First-principles data

## amorphous phase of InGaZnO4 (3 K/ps quench), O atom (of a hydroxyl; neighbours Ga at 1.94 Å (which has 6 O), Ga at 2.07 Å (5 O), Zn at 2.50 Å (5 O); H at 0.972 Å; 0.97 Å from the defect) at interstitial H (charge -1; as a hydroxyl; nearest metals Ga at 2.4 Å, Ga at 2.5 Å, Zn at 2.5 Å, Ga at 2.6 Å and In at 2.7 Å)
LAK ΔSCF on r²SCAN geometries results
remark: a learned potential made the glass; metals trap two of the electrons, and in HSE06 such forms are almost never as stable as charge +1; includes a lasting rearrangement of the glass; without the cell's charged background, about 0.2 eV higher per unit of positive charge
O 1s XPS binding energy shift vs. the mean over O atoms in the defect-free film: 1.14 eV